optB88-vdW on rev-vdW-DF2 geometries run on bare Ni(111), ordered monolayer of the amine C10H6F17N (R-NH2 → RNH2*, R = 1H,1H,2H,2H-perfluorodecyl), 2.4 molecules per nm², 1 per cell (remark: not checked against measurements; uncertain by about 0.2 μB) finished: adsorbate-induced shift in the spin moment of the FM slab = -0.2 μB per molecule
BEEF-vdW on rev-vdW-DF2 geometries run on bare Co(0001), ordered monolayer of the carboxylic acid C7HF5O2 (R-COOH → RCOO* + ½ H2, R = pentafluorophenyl), 3.81 molecules per nm², 2 per cell (remark: not checked against measurements; uncertain by about 0.2 μB) finished: adsorbate-induced shift in the spin moment of the FM slab = 0.0 μB per molecule